Calculated properties

We ran HSE06 on the (110) surface of MgZrCo2 (Fm-3m) (6.5 Å film) and found that its workfunction is 3.92 eV.
We ran HISS on the (110) surface of Y4CoAg (C2/c) (13.5 Å film) and found that its workfunction is 3.19 eV.